formula & space group & case & functional & remark & result \\
\hline
ordered Si2.75Ge0.25N4 & P1 & uniaxial strain ∥ [001]: +1% & GFN1-xTB (tight binding) & - & E_strained − E_unstrained 0.832 meV atom⁻¹; uniaxial normal stress (compression negative) 2.326 GPa \\
ordered Ge0.1Si0.9 & I-4 & (001) in-plane biaxial strain of -2.4%, no out-of-plane cell relaxation & GFN1-xTB (tight binding) & - & E_strained − E_unstrained 16.15 meV atom⁻¹; avg. in-plane stress (+ = tension) -5.192 GPa \\
Al2 In1 N3 & Cmc21 & (001) plane strained biaxially by -1% & PET-OMat-S (machine-learned potential) & - & E_strained − E_unstrained 2.966 meV atom⁻¹; avg. in-plane stress (+ = tension) -3.948 GPa \\
ordered Ga0.875Al0.125P & P3m1 & (0001) plane strained biaxially by -3% & GFN1-xTB (tight binding) & - & E_strained − E_unstrained 21.15 meV atom⁻¹; avg. in-plane stress (+ = tension) -5.322 GPa \\
Ir1 Mo1 Pt1 W1 & Pmm2 & uniaxial strain ∥ [001]: -2% & r²SCAN & doubtful & E_strained − E_unstrained 9.672 meV atom⁻¹ \\
V2NbMoO8 & Cmmm & -0.8% uniaxial strain along [001] & PET-OMat-S (machine-learned potential) & doubtful: it relaxed to a cell whose proportions differ from the given one's by over 8% & E_strained − E_unstrained 0.029 meV atom⁻¹; uniaxial normal stress (compression negative) -0.445 GPa \\
NaAgClBr & R3m & +1.5% biaxial strain in the (0001) plane, other dimensions held & GGA-PBEsol & - & E_strained − E_unstrained 2.022 meV atom⁻¹; avg. in-plane stress (+ = tension) 1.090 GPa \\
C1 N3 V4 & Pm-3m & uniaxial strain ∥ [001]: -2.4% & GFN1-xTB (tight binding) & - & E_strained − E_unstrained 3.517 meV atom⁻¹; uniaxial normal stress (compression negative) -6.874 GPa \\
cubic STO & Pm-3m & uniaxial strain ∥ [111]: +1.6% & GGA-PBEsol & - & E_strained − E_unstrained 2.483 meV atom⁻¹; uniaxial normal stress (compression negative) 4.426 GPa \\
Ta1 W2 & Fmmm & uniaxial strain ∥ [100]: -1% & SevenNet-l3i5 (machine-learned potential) & - & E_strained − E_unstrained 0.989 meV atom⁻¹; uniaxial normal stress (compression negative) -1.887 GPa \\
ZnSnPAs & Pmm2 & +1% uniaxial strain along [010] & GGA-PBE & - & E_strained − E_unstrained 0.677 meV atom⁻¹; uniaxial normal stress (compression negative) 0.914 GPa \\
nickel orthosilicate & Fd-3m & (111) plane strained biaxially by +2.4% & GGA-PBEsol & doubtful & E_strained − E_unstrained 10.48 meV atom⁻¹ \\
ScInN2 & R-3m & -1.2% biaxial strain in the (0001) plane & GGA-PBE & - & E_strained − E_unstrained 4.952 meV atom⁻¹; avg. in-plane stress (+ = tension) -5.244 GPa \\
hexagonal cadmium selenide & - & under +2.25% shear between [11-20] and [1-100] & GGA-PBE & - & E_strained − E_unstrained 0.656 meV atom⁻¹; τ_shear 0.318 GPa \\
Ag7 Li1 & Fm-3m & under +3% shear between [001] and [110] & LDA & - & E_strained − E_unstrained 2.510 meV atom⁻¹; τ_shear 1.832 GPa \\
Cd1 Li2 Mn3 O8 & R-3m & (11-20) in-plane biaxial strain of +3%, no out-of-plane cell relaxation & MACE-MPA-0 (machine-learned potential) & - & E_strained − E_unstrained 13.64 meV atom⁻¹; avg. in-plane stress (+ = tension) 5.763 GPa \\
Bi2Sb2Se3Te3 & R3m & +2% uniaxial strain along [1-100], other dimensions held & SevenNet-l3i5+D3(BJ) (machine-learned potential) & - & E_strained − E_unstrained 2.439 meV atom⁻¹; uniaxial normal stress (compression negative) 1.290 GPa \\
ordered Hf0.5Zr0.5Se2 & Pc & (010) plane strained biaxially by +1% & PET-OMat-S (machine-learned potential) & - & E_strained − E_unstrained 1.945 meV atom⁻¹; avg. in-plane stress (+ = tension) 1.336 GPa \\
GaAlO3 & R3c & +1.5% biaxial strain in the (10-10) plane & PET-OMAD-S (machine-learned potential) & - & E_strained − E_unstrained 5.308 meV atom⁻¹; avg. in-plane stress (+ = tension) 6.022 GPa \\
Fe1 Ni1 Pt2 & P4/mmm & uniaxial strain ∥ [001]: +1.2% & EAM (force field) & - & E_strained − E_unstrained 0.306 meV atom⁻¹; uniaxial normal stress (compression negative) 0.671 GPa \\
Al3Ni2 & R-3m & +1% biaxial strain in the (11-20) plane & EAM (force field) & - & E_strained − E_unstrained 1.106 meV atom⁻¹; avg. in-plane stress (+ = tension) 1.221 GPa \\
ordered W0.5Mo0.5 & Cmmm & (100) plane strained biaxially by +1% & r²SCAN & doubtful: it includes the strain energy of another functional's geometry & E_strained − E_unstrained -1.711 meV atom⁻¹ \\
Cu1 Ni2 Sn1 & R3m & (0001) plane strained biaxially by -2% & SevenNet-0 (machine-learned potential) & - & E_strained − E_unstrained 5.592 meV atom⁻¹; avg. in-plane stress (+ = tension) -3.413 GPa \\
As1 Ga3 P2 & P3m1 & under +5.4% shear between [1-100] and [0001] & GFN1-xTB (tight binding) & - & E_strained − E_unstrained 6.748 meV atom⁻¹; τ_shear 1.791 GPa \\